Calculated properties

Compound & Symmetry & Case & Method & Remark & Result \\
\hline
InGaZnO4 (indium gallium zinc oxide) & P2/m, no. 10 & pair made of the oxygen vacancy and a magnesium-for-zinc substitution (VO–MgZn), cation-ordered cell, O site with 3 In + 1 Zn neighbours and average bond length 2.12 Å, M = 0 μB at charge +2, M = 1 μB at charge +1 & DFT (r2SCAN) & one charge is never the lowest (negative U); the pair isn't bound at some charges; this method missed its lab check & transition level ε(2+/+) measured from the VBM 1.62 eV; transition level ε(2+/+) measured down from the CBM 0.17 eV \\
low-cristobalite SiO2 (101) facet terminated by single silanols at 4.9/nm² & - & C atom (in C6H20InN3; bonded to 3 H and N; 1.2 Å above the adsorbate-free surface's top heavy atom) of reacted In(NMe2)3 (turned into C6H20InN3 (with H2 from the slab, on O)), 0.61 nm⁻² coverage & HSE06 ΔSCF on r²SCAN+rVV10 geometries & not checked against measurements; other products may be lower & core-level C 1s binding-energy shift (relative to C bonded to 3 H and N in gaseous In(NMe2)3) 0.12 eV \\